DFT results

Ca3Ag2Al7 in R-3m
functional: HSE06
density of states within about 0.4 eV of the Fermi level: 0.323 states/eV per atom

AgAlSTe in Cc
functional: vdW-DF-cx
mean electron effective mass: 0.15 m_e

In5Ga3Se5S3 in P3m1, neutral antisite sulfur on the gallium sublattice (site 3 of 3), calculated in a cell of 48 atoms
functional: r2SCAN+D3(BJ)
net spin moment of the cell: 1 μB
largest spin moment on one atom: 0.228 μB

Ba2HgO2Br2 in C2/m, S substituting for Br, 1 in 8
functional: AM05
net spin moment of the cell: 0.999 μB
largest spin moment on one atom: 0.417 μB

AgCoF4(010) slab in Cmmm, film thickness 7.2 Å
functional: PBEsol
remark: not the ground state
net magnetic moment: 0.64 μB/atom

Ca3Ir2Si4 in C2/m, neutral native iridium interstitial, 27-atom supercell, elemental reference states
functional: LDA
remark: doubtful: it includes the strain energy of another functional's geometry
formation energy: 0.65 eV

FeCo3Pd3 in Imm2
functional: r2SCAN
remark: doubtful: it relaxed to a cell whose proportions differ from the given one's by over 8%
calculated band gap: 0.00 eV

KZnSb in P-6m2, neutral missing zinc atom, 24-atom supercell, elemental reference states
functional: WC
remark: doubtful: it includes the strain energy of another functional's geometry
formation energy: 1.26 eV

NbPd9Al2 in P4/mmm, gold-on-palladium substitution (site 2 of 4), substituted fraction x = 1/36
functional: PET-OMAD-S (machine-learned potential)
substitution energy: 0.15 eV

Sc2Hf3N4(10-11) slab in P-3m1, film thickness 8.1 Å
functional: HSE06
density of states within about 0.2 eV of the Fermi level: 0.323 states/eV per atom

orthorhombic BaSi2 in Pnma, fluorine-on-silicon substitution (site 1 of 3), F doping level: 6.25%
functional: HSE06
remark: doubtful: the cells may differ in a second way, such as a distortion that only some of them made, so their differences needn't come from the stated change
calculated widest gap near the Fermi level: 0.506 eV
calculated gap between filled and empty levels: 0.000 eV
experiment: undoped BaSi2 (orthorhombic, BaSi2 type, Pnma): band gap = 1.3 eV (300 K, indirect; one of two listed values)

AuCu5 in Cmmm
functional: r2SCAN+SOC
density of states within about 0.4 eV of the Fermi level: 0.280 states/eV per atom

Mg2Rh5B2Ge in P4/mbm
functional: PBEsol
density of states within about 0.4 eV of the Fermi level: 0.226 states/eV per atom

Sr2Zn6Ga3, (10-10) thin film, about 13 Å thick, orientation given in the ordered crystal's axes, with indium in place of the outermost gallium
functional: PBEsol
density of states within about 0.2 eV of the Fermi level: 0.400 states/eV per atom

Sc2C in P-3m1, iridium-on-scandium substitution, substituted fraction x = 1/18
functional: r2SCAN
substitution energy: 0.62 eV

Y3Sc7, (100) thin film, slab thickness ca. 8 Å, Miller indices {110} in the underlying cubic lattice, Ti substitution at the outermost Sc positions
functional: PBEsol
density of states within about 0.2 eV of the Fermi level: 1.848 states/eV per atom
spin polarisation near the Fermi level: -1.26 %
largest spin moment on one atom: 0.975 μB